Computed values

formula & space group & method & remark & energy of mixing from BaAu2P4 and BaCu2P4 in the Fddd structure [meV/atom] \\
\hline
Ba$_{2}$CuAu$_{3}$P$_{8}$ & C2, monoclinic & hybrid DFT (HSE06) & doubtful: it includes the strain energy of another functional's geometry & 0.344 \\
Ba$_{2}$Cu$_{3}$AuP$_{8}$ & C2, monoclinic & DFT-LDA & doubtful: it includes the strain energy of another functional's geometry & 0.763 \\